Computed values

r2SCAN+rVV10 gives the band of the antisymmetric N-H stretch of weakly hydrogen-bonded NH2 bonded to Si (9 modes per cell) on β-Si3N4(0001) with 6.0 NH2 and 6.0 NH per nm² (1.5 nm² cell) (remark: not checked against measurements) an I$_{IR}$ per cell (E ⊥ surface) of 34 km/mol.
PBEsol gives the band of the Ru-C stretch of CH bonded to two C and Ru (mixed with the motion of the slab's own bonds; Ru-Si stretch of Si bonded to Ru and four Si; the lower in wavenumber of 2 such; one mode per cell) at the reacting site after the step Si-H* + RuCp2 → Si-Ru(C5H5)* + CpH on Si(100)-(2×1)-H phase with all dimers doubly occupied as H–Si–Si–H (cell area 1.2 nm²) (remark: not checked against measurements; the product may have lower forms; less sure, as it couples to atoms that were held) an I$_{IR}$ per cell (E ⊥ surface) of 0.3 km/mol.